Crystal	Space group	System	Functional	Remark	Computed band gap Eg [eV]
Nb5Mo3C4	Cm	-	HSE03	-	0.00
ordered GaAs0.4Sb0.6	R-3m	constrained to the In5As2Sb3 lattice	HSE06 hybrid DFT	-	0.00
KAgZn3O4	Cm	-	r2SCAN meta-GGA	-	0.75
Be3HgTe4	P-43m	(110)-plane biaxial strain: +3%, cell clamped out of plane	MGGAC	-	1.82
TaPt2S5Te	Cm	-	HISS	-	0.00
CuSc4C2S	P-6m2	-	HSE06 hybrid DFT	-	0.00
CaRu2SiGe	I4mm	on the lattice of CaCo2SiGe	HISS	-	0.00
BaSr2CaPt	P4/mmm	-	HSE06 hybrid DFT	-	0.00
HgPbSe2	P-4m2	(110)-plane biaxial strain: +3%, cell clamped out of plane	LDA+SOC	doubtful: the gap is so narrow that the bands may be crossed or inverted	0.02
CAsO3	R-3m	-	HSE06+D3	-	2.33
In2SeBr4	I4/mmm	-	rev-vdW-DF2	-	0.71
Ti2Ni2InBi	I-42d	-	evGW0@r²SCAN	-	0.77
CsK2RbAu2P2	Pm	(001) in-plane biaxial strain of -1%	DFT-LDA	-	0.81
LiZrRuBi	F-43m	-	r2SCAN meta-GGA	-	0.77
CoPdP	P4/nmm	-	LDA (VWN)	-	0.00
B7NP6	R3	-	HSE06 hybrid DFT	-	2.34